DFT results

crystal & symmetry & system & functional & remark & result & expt. \\
\hline
VTi$_2$Si$_3$ & Amm2 & +1% (010) biaxial strain & DFT-LDA & - & density of states within about 0.2 eV of the Fermi level 0.624 states/eV per atom; energy relative to the unstrained cell 1.733 meV/atom; mean in-plane stress, positive in tension 2.182 GPa & - \\
Ti6RuCu & I4/mmm & - & DFT (PBEsol) & doubtful: the average over energy may be far from the value at the Fermi level itself, and can even change the other way & density of states within about 0.2 eV of the Fermi level 0.985 states/eV per atom & - \\
MoSrS$_3$ & Pm$\bar{3}$m & under an applied pressure of 6 GPa & r²SCAN+SOC & - & density of states within about 0.2 eV of the Fermi level 0.460 states/eV per atom & - \\
W$_4$V$_5$ & P$\bar{3}$m1 & - & DFT (r2SCAN) & - & density of states within about 0.2 eV of the Fermi level 0.977 states/eV per atom & - \\
Ni$_2$Fe$_3$ & P4/mmm & ε_[100] = +0.8%, uniaxial & DFT (PBEsol) & - & density of states within about 0.2 eV of the Fermi level 0.717 states/eV per atom; spin polarisation near the Fermi level -12.61 %; largest spin moment on one atom 2.532 μB; energy relative to the unstrained cell 0.811 meV/atom; uniaxial stress, positive in tension 2.478 GPa & unstrained Fe0.6Ni0.4 (alloy, Fm-3m): ordered moment 2.44 μB (polycrystal, for Fe, 298 K, disordered, neutron scattering) \\
Ni3Co4Al & P4/mmm & on the lattice of Ti3Co4Al & DFT (PBEsol) & - & density of states within about 0.2 eV of the Fermi level 1.813 states/eV per atom; spin polarisation near the Fermi level -76.99 %; largest spin moment on one atom 1.528 μB & - \\
Ir$_3$PuB$_2$ & P6/mmm & +2.4% (0001) biaxial strain & hybrid DFT (HSE06) & - & density of states within about 0.2 eV of the Fermi level 0.248 states/eV per atom; spin polarisation near the Fermi level 31.24 %; largest spin moment on one atom 5.015 μB; energy relative to the unstrained cell 24.47 meV/atom; mean in-plane stress, positive in tension 11.89 GPa & - \\
BiSn$_3$InPd$_3$ & Pmm2 & under an applied pressure of 4.5 GPa & DFT (r2SCAN) & - & density of states within about 0.2 eV of the Fermi level 0.363 states/eV per atom & - \\
PtCo$_4$Nb & F$\bar{4}$3m & +3% (001) biaxial strain & GAM & - & density of states within about 0.2 eV of the Fermi level 1.439 states/eV per atom; spin polarisation near the Fermi level -70.77 %; largest spin moment on one atom 1.723 μB & - \\
Al$_3$PtCo$_2$ & Cmmm & - & DFT (PBEsol) & - & density of states within about 0.2 eV of the Fermi level 0.390 states/eV per atom; shear modulus (Hill average) 100.1 GPa; Young's modulus (Hill average) 256.6 GPa; Poisson's ratio (Hill average) 0.282; longitudinal speed of sound in a polycrystal 6.105 km/s; transverse speed of sound in a polycrystal 3.366 km/s & - \\
Ga$_2$Pt$_2$ScMg & P$\bar{3}$m1 & - & HSEsol & - & density of states within about 0.2 eV of the Fermi level 0.338 states/eV per atom & - \\
Ir3Co & I4/mmm & -1% uniaxial strain along [001] & OFR2 & - & density of states within about 0.2 eV of the Fermi level 1.112 states/eV per atom; mean Fermi velocity 4.334 10⁵ m/s; spin polarisation near the Fermi level 1.69 %; largest spin moment on one atom 1.397 μB & - \\
AlAgPtSc & F$\bar{4}$3m & at the lattice parameters of ScPtCuAl & DFT (PBEsol) & - & density of states within about 0.2 eV of the Fermi level 0.438 states/eV per atom; mean Fermi velocity 5.786 10⁵ m/s; shear modulus (Hill average) 48.14 GPa; Young's modulus (Hill average) 133.7 GPa; elastic constant C11 230.7 GPa; elastic constant C12 184.6 GPa & - \\
NiIrPt & Imma & at 4.5 GPa & hybrid DFT (HSE06) & - & density of states within about 0.2 eV of the Fermi level 1.001 states/eV per atom & - \\
Ga$_5$IrZr & P4/mmm & - & DFT (PBEsol) & - & density of states within about 0.2 eV of the Fermi level 0.375 states/eV per atom & - \\
InFe$_2$Mn & P4/mmm & - & hybrid DFT (HSE06) & - & density of states within about 0.2 eV of the Fermi level 0.409 states/eV per atom; spin polarisation near the Fermi level -43.46 %; largest spin moment on one atom 4.114 μB & - \\